First-principles data

When a Cu-on-Ni substitution in Ni1 Pt1 Rh2 (P4/mmm, No. 123) (1-in-8 replacement) is calculated with DFT (r2SCAN), the density of states within about 0.4 eV of the Fermi level is 1.147 states/eV per atom, the spin polarisation near the Fermi level is -34.06 %, the net spin moment of the cell is 16.54 μB and the largest spin moment on one atom is 1.056 μB.

We ran HISS on a F-on-N substitution in Al1 Hf3 N1 (Cmcm, No. 63) (1-in-6 replacement) and found that its density of states within about 0.4 eV of the Fermi level is 0.374 states/eV per atom.

We ran DFT (r2SCAN) on a neutral Fe-on-Mn antisite in MnFe2PtNi2 (P4mm) (54-atom cell) (remark: not the ground state) and found that its density of states within about 0.4 eV of the Fermi level is 0.694 states/eV per atom, its spin polarisation near the Fermi level is -57.64 %, its net spin moment of the cell is 107.1 μB and its largest spin moment on one atom is 3.887 μB.

When Ir2 Mg1 Sn2 (Pmmn, No. 59) is calculated with DFT (PBEsol), the density of states within about 0.4 eV of the Fermi level is 0.409 states/eV per atom.

When Al3 Co1 Sc4 (P4/mmm, No. 123) is calculated with DFT (PBEsol), the density of states within about 0.4 eV of the Fermi level is 0.520 states/eV per atom, the spin polarisation near the Fermi level is 3.85 % and the largest spin moment on one atom is 0.823 μB.

When a neutral Ti interstitial in As3 Ti4 (I-43d, No. 220) (calculated in a cell of 28 atoms) is calculated with DFT (r2SCAN), the density of states within about 0.4 eV of the Fermi level is 0.676 states/eV per atom.

We ran DFT (PBEsol) on B1 Fe1 (P-6m2, No. 187) and found that its density of states within about 0.4 eV of the Fermi level is 0.518 states/eV per atom.

When a neutral vacant I site (site 3 of 3) in Cu1 I3 (P-1, No. 2) (calculated in a cell of 32 atoms) is calculated with DFT (LDA), the density of states within about 0.4 eV of the Fermi level is 0.709 states/eV per atom.